Simulation summary

According to rev-vdW-DF2, Ag substituting for one Si atom in the outermost layer of the Mo/Si-terminated tetragonal MoSi2(110) surface has a height h of Ag above the top atoms of the bare surface of 0.61 angstrom, a distance of Ag from the ideal lattice position of 0.61 angstrom, a minimum Ag–Si interatomic distance of 2.66 angstrom, a minimum Ag–Mo interatomic distance of 2.78 angstrom, a net Bader charge of Ag of -0.23 e and a maximal displacement magnitude among host atoms of 0.08 angstrom.